## W16Ge4GaSi27 (I4mm)
optB88-vdW results
density of states within about 0.4 eV of the Fermi level: 0.178 states/eV per atom

## AgSe4Te (P2/c, No. 13)
PBEsol results
density of states within about 0.4 eV of the Fermi level: 0.436 states/eV per atom

## AsBiPd5 (P4/mmm, No. 123), neutral Bi-on-As antisite defect (Bi_{As}), 28 atoms/cell
optB88-vdW results
density of states within about 0.4 eV of the Fermi level: 0.526 states/eV per atom

## Rh6VW (P-6m2, No. 187), neutral C interstitial (C_{i}), 24 atoms/cell
r2SCAN results
density of states within about 0.4 eV of the Fermi level: 0.724 states/eV per atom

## TiTaN (P3m1), Zr substituting for Ti, 25% Zr
HSE06 results
density of states within about 0.4 eV of the Fermi level: 0.242 states/eV per atom

## Ir5P2Sc2 (P4/mmm, No. 123), substitutional Pt on the Ir site (Pt_{Ir}) (14-fold site), 1 out of 20
r2SCAN results
density of states within about 0.4 eV of the Fermi level: 0.318 states/eV per atom

## AsGa2N (R3m, No. 160), neutral Ga-on-As antisite defect (Ga_{As}), 28 atoms/cell
r2SCAN results
density of states within about 0.4 eV of the Fermi level: 0.157 states/eV per atom

## PdY (P2_1/m, No. 11)
r2SCAN results
density of states within about 0.4 eV of the Fermi level: 0.631 states/eV per atom

## AlAsGa2N2 (P3m1, No. 156)
HSE06 results
density of states within about 0.4 eV of the Fermi level: 0.079 states/eV per atom

## Mg2Nb16C9 (C2/m), middle pair
HSE06 results
density of states within about 0.4 eV of the Fermi level: 0.373 states/eV per atom

## NiO6Pb2Pt (R3, No. 146), substitutional Fe on the Pb site (Fe_{Pb}) (site 2 of 2), 1 out of 6
WC results
remark: not the ground state
density of states within about 0.4 eV of the Fermi level: 0.376 states/eV per atom
spin polarisation near the Fermi level: -25.26 %
net spin moment of the cell: 10.15 μB
largest spin moment on one atom: 3.900 μB

## As4Ca2CuPt3 (C222, No. 21)
r2SCAN results
density of states within about 0.4 eV of the Fermi level: 0.331 states/eV per atom

## Nb2C (P-3m1), Y substituting for Nb, 1 in 18
PBEsol results
density of states within about 0.4 eV of the Fermi level: 0.573 states/eV per atom

## NPtRhSr2 (P4/mmm, No. 123), substitutional O on the N site (O_{N}), 1 out of 6
r2SCAN results
density of states within about 0.4 eV of the Fermi level: 0.300 states/eV per atom

## 1T-Te2Zr, substitutional Cr on the Zr site (Cr_{Zr}), 1 out of 9
BEEF-vdW results
density of states within about 0.4 eV of the Fermi level: 0.300 states/eV per atom
spin polarisation near the Fermi level: 5.94 %
net spin moment of the cell: 2.719 μB
largest spin moment on one atom: 3.015 μB

## Ba2CrO6Zr (I4/mmm, No. 139), neutral Cr self-interstitial (Cr_{i}), 30 atoms/cell
r2SCAN-L results
density of states within about 0.4 eV of the Fermi level: 0.258 states/eV per atom
spin polarisation near the Fermi level: 99.99 %
net spin moment of the cell: 12 μB
largest spin moment on one atom: 3.371 μB